Crystal; Symmetry; Theory; Result
BaSb2O4; R-3m; rVV10; volume 20.0 Å³ per atom
Mg₂CdZnO₄; P4̄m2; GW (G₀W₀@r2SCAN); calculated smallest direct gap 3.244 eV